Calculated properties

compound	symmetry	case	method	remark	result
t-zirconium oxide	-	Mn interstitial	r2SCAN	this charge state isn't settled	manganese Bader net charge at a total defect charge of 0 0.85 e; manganese Bader net charge at a total defect charge of -1 0.77 e
C	Fd-3m	Mn on C's site	r2SCAN	-	manganese Bader net charge at a total defect charge of +1 1.15 e; manganese Bader net charge at a total defect charge of 0 1.02 e; manganese Bader net charge at a total defect charge of -1 0.87 e
β-trisilicon tetranitride	-	Mn interstitial	r2SCAN	-	manganese Bader net charge at a total defect charge of +2 1.39 e; manganese Bader net charge at a total defect charge of +1 0.88 e; manganese Bader net charge at a total defect charge of 0 0.52 e; manganese Bader net charge at a total defect charge of -2 0.19 e; manganese Bader net charge at a total defect charge of -3 0.22 e; manganese Bader net charge at a total defect charge of -4 -0.27 e
rutile TiO2	P42/mnm	Mn on Ti's site	r2SCAN	this charge state isn't settled	manganese Bader net charge at a total defect charge of +3 2.16 e; manganese Bader net charge at a total defect charge of 0 2.04 e; manganese Bader net charge at a total defect charge of -1 1.89 e; manganese Bader net charge at a total defect charge of -2 1.69 e
bare MnO(100)	-	top Mn atom (originally bonded to 5 O) carrying 2 acac (the surface has 2 H on its O atoms), 1.35 nm² cell	r2SCAN+rVV10	a state may be metastable; a structure isn't fully relaxed	Bader charge q of the manganese atom 1.51 e; Σq_Bader over the ligands -1.77 e; displacement of the Mn atom away from the surface 2.07 Å; shortest bond distance from the Mn atom to the surface 2.00 Å; Nb(Mn–surface), remaining 1
monoclinic hafnium dioxide	-	Hf-site Mn	r2SCAN	-	manganese Bader net charge at a total defect charge of +1 2.01 e; manganese Bader net charge at a total defect charge of 0 2.00 e; manganese Bader net charge at a total defect charge of -1 1.83 e; manganese Bader net charge at a total defect charge of -2 1.54 e
zinc-blende GeSi	F-43m	Mn on Ge's site	r2SCAN	-	manganese Bader net charge at a total defect charge of +1 0.41 e; manganese Bader net charge at a total defect charge of 0 0.45 e; manganese Bader net charge at a total defect charge of -1 0.47 e; manganese Bader net charge at a total defect charge of -2 0.49 e